DFT results

amorphous Sn48In30Ga22 oxide by r2SCAN+rVV10 (remark: a learned potential made the glass; this method failed its lab check; its conductivities tend to be low) -> Allen–Feldman (AF) thermal conductivity at T = 300 K 0.803 W/(m K), 300 K thermal diffusivity 0.325 mm²/s